According to binary-encounter-Bethe (BEB) theory on G0W0 levels//ωB97X-D3(BJ), gaseous AlH3 (name: aluminium trihydride) (remark: this method missed its lab check) has a peak total electron-impact ionization cross section of 4.74 Å².
According to binary-encounter-Bethe (BEB) theory on G0W0 levels//ωB97X-D3(BJ), gaseous Te(tBu)F (name: (tert-butyl)fluorotellurium) (remark: this method missed its lab check) has a peak total electron-impact ionization cross section of 17.7 Å².
According to binary-encounter-Bethe (BEB) theory on Hartree-Fock orbitals with an ωB97M-V threshold, gaseous NH2 (name: amino radical) (remark: this method missed its lab check) has a peak total electron-impact ionization cross section of 2.49 Å².
At the binary-encounter-Bethe (BEB) theory on Hartree-Fock orbitals with an ωB97M-V threshold level, gaseous GeMe3(NHtBu) (name: (tert-butylamino)trimethylgermane) (remark: this method missed its lab check) shows a peak total electron-impact ionization cross section of 25.0 Å².
At the binary-encounter-Bethe (BEB) theory on G0W0 levels//ωB97X-D3(BJ) level, gaseous OsF5 (name: osmium pentafluoride) (remark: not checked against measurements) shows a peak total electron-impact ionization cross section of 10.5 Å² and an electron energy at the peak of the ionization cross section of 114 eV.
At the binary-encounter-Bethe (BEB) theory on Hartree-Fock orbitals with an ωB97M-V threshold level, gaseous In(hmds) (name: (bis(trimethylsilyl)amido)indium) (remark: this method missed its lab check) shows a peak total electron-impact ionization cross section of 29.4 Å².
According to binary-encounter-Bethe (BEB) theory on G0W0 levels//ωB97X-D3(BJ), gaseous AlMe2(vinyl) (name: dimethyl(vinyl)aluminium) (remark: this method missed its lab check) has a peak total electron-impact ionization cross section of 15.2 Å².
According to binary-encounter-Bethe (BEB) theory on Hartree-Fock orbitals with an ωB97M-V threshold, gaseous BiF3 (name: bismuth trifluoride) (remark: this method missed its lab check) has a peak total electron-impact ionization cross section of 6.19 Å².
According to binary-encounter-Bethe (BEB) theory on G0W0 levels//ωB97X-D3(BJ), gaseous Ti(NMe2)3(OSiH3) (name: tris(dimethylamido)(siloxo)titanium) (remark: not checked against measurements) has a peak total electron-impact ionization cross section of 36.4 Å² and an electron energy at the peak of the ionization cross section of 74 eV.
According to binary-encounter-Bethe (BEB) theory on G0W0 levels//ωB97X-D3(BJ), gaseous Hf(SiH3)Cl3 (name: trichloro(silyl)hafnium) (remark: not checked against measurements) has a peak total electron-impact ionization cross section of 18.9 Å² and an electron energy at the peak of the ionization cross section of 65 eV.
According to binary-encounter-Bethe (BEB) theory on G0W0 levels//ωB97X-D3(BJ), gaseous SnMe2(OMe)2 (name: dimethoxodimethyltin) (remark: this method missed its lab check) has a peak total electron-impact ionization cross section of 20.0 Å².
At the binary-encounter-Bethe (BEB) theory on Hartree-Fock orbitals with an ωB97M-V threshold level, gaseous In(OH)(Me-amd)2 (name: bis(N,N'-dimethylacetamidinato)(hydroxo)indium) (remark: this method missed its lab check) shows a peak total electron-impact ionization cross section of 33.3 Å².
According to binary-encounter-Bethe (BEB) theory on G0W0 levels//ωB97X-D3(BJ), gaseous SbI2 (name: antimony diiodide) (remark: this method missed its lab check) has a peak total electron-impact ionization cross section of 16.6 Å².
At the binary-encounter-Bethe (BEB) theory on Hartree-Fock orbitals with an ωB97M-V threshold level, gaseous InH(NEtMe) (name: (ethylmethylamido)hydridoindium) (remark: this method missed its lab check) shows a peak total electron-impact ionization cross section of 15.0 Å².
At the binary-encounter-Bethe (BEB) theory on G0W0 levels//ωB97X-D3(BJ) level, gaseous Mg(OiPr)2 (name: diisopropoxomagnesium) (remark: this method missed its lab check) shows a peak total electron-impact ionization cross section of 24.3 Å².
According to binary-encounter-Bethe (BEB) theory on G0W0 levels//ωB97X-D3(BJ), gaseous WBr (name: tungsten monobromide) (remark: not checked against measurements) has a peak total electron-impact ionization cross section of 11.7 Å² and an electron energy at the peak of the ionization cross section of 56 eV.
According to binary-encounter-Bethe (BEB) theory on Hartree-Fock orbitals with an ωB97M-V threshold, gaseous BI2 (name: boron diiodide) (remark: this method missed its lab check) has a peak total electron-impact ionization cross section of 12.3 Å².
According to binary-encounter-Bethe (BEB) theory on G0W0 levels//ωB97X-D3(BJ), gaseous Hf(MeCp)2Me(OMe) (name: methoxo(methyl)bis(methylcyclopentadienyl)hafnium) (remark: not checked against measurements) has a peak total electron-impact ionization cross section of 43.8 Å² and an electron energy at the peak of the ionization cross section of 72 eV.
At the binary-encounter-Bethe (BEB) theory on G0W0 levels//ωB97X-D3(BJ) level, gaseous Zr(OMe)4(PH3) (name: tetramethoxo(phosphine)zirconium) (remark: not checked against measurements) shows a peak total electron-impact ionization cross section of 30.0 Å² and an electron energy at the peak of the ionization cross section of 77 eV.
According to binary-encounter-Bethe (BEB) theory on Hartree-Fock orbitals with an ωB97M-V threshold, gaseous SnMe3(NHMe) (name: trimethyl(methylamido)tin) (remark: this method missed its lab check) has a peak total electron-impact ionization cross section of 18.2 Å².
At the binary-encounter-Bethe (BEB) theory on Hartree-Fock orbitals with an ωB97M-V threshold level, gaseous ZnMe(iPr) (name: isopropyl(methyl)zinc) (remark: this method missed its lab check) shows a peak total electron-impact ionization cross section of 14.2 Å².
At the binary-encounter-Bethe (BEB) theory on Hartree-Fock orbitals with an ωB97M-V threshold level, gaseous SbO2(OH) (name: hydroxodioxoantimony) (remark: this method missed its lab check) shows a peak total electron-impact ionization cross section of 7.74 Å².
According to binary-encounter-Bethe (BEB) theory on G0W0 levels//ωB97X-D3(BJ), gaseous AlMe2Ph (name: dimethyl(phenyl)aluminium) (remark: this method missed its lab check) has a peak total electron-impact ionization cross section of 24.2 Å².
At the binary-encounter-Bethe (BEB) theory on Hartree-Fock orbitals with an ωB97M-V threshold level, gaseous POBr3 (name: tribromooxophosphorus) (remark: this method missed its lab check) shows a peak total electron-impact ionization cross section of 14.5 Å².